Calculated properties

At the r2SCAN+rVV10 level, the reaction Nb-O + CH3OH → Nb-OCH3 + H-O of one molecule with one Nb-O bond in amorphous Nb₂O₅ network (at the transition state, at one 1.8 Å Nb–O bond picked for a low product, with the attacked Nb bonded to 5 O, and the leaving O to 2 Nb at 142° to the bond) (remark: a learned potential made the glass; other bonds change too; the attacked bond doesn't fully break) shows a net atomic charge on the attacked Nb (Bader) of 2.85 e, a Bader charge of the leaving oxygen of -1.21 e, an atoms-in-molecules (AIM) net charge of the molecule's oxygen of -1.21 e and a q_Bader(transferred H) of 0.63 e.